r2SCAN meta-GGA run on Ti2WSi6 [C222] finished: electron-phonon interaction constant lambda = 0.229, electronic mean free path at T = 300 K = 15.57 nm
r2SCAN meta-GGA run on GaAlNAs [P2221], -2% biaxial strain in the (010) plane (remark: doubtful) finished: electron-phonon interaction constant lambda = 0.288, electronic mean free path at T = 300 K = 10.63 nm
r2SCAN meta-GGA run on W2NbCN2 [Imm2], on the lattice of Ta2NbCN2 finished: electron-phonon interaction constant lambda = 0.460, electronic mean free path at T = 300 K = 5.644 nm
r2SCAN meta-GGA run on TiMoGe4 [Cmmm] finished: electron-phonon interaction constant lambda = 0.360, electronic mean free path at T = 300 K = 8.071 nm